1. HgP2 (space group P21/c): r2SCAN with spin–orbit coupling valence-band spin splitting Δv 0.00 meV, valence-band spin-splitting coefficient α 0.00 eV Å, conduction-band spin splitting 0.00 meV, conduction band spin splitting parameter αc 0.00 eV Å